Cd2SrS3 (Immm)
functional: PBEsol
lowest optical phonon at the zone centre (negative if imaginary): -30.97 cm⁻¹